Calculated properties

α-cristobalite SiO2(101) with 4.9 single silanols per nm², band of the torsion of OH bonded to Si (the lower in wavenumber of 2 such; one mode per cell) at the reacting site after the step O-Ru(C5H5)(CO)2* + H2O → O-Ru(OH)(CO)2* + CpH (earlier: RuCpEt(CO)2 binds at O-H and loses Et as C2H6), 1.6 nm² cell; rev-vdW-DF2 (remark: such values missed their lab check in r2SCAN+rVV10; the product may have lower forms; less sure, as it couples to atoms that were held); harmonic vibrational frequency 574 1/cm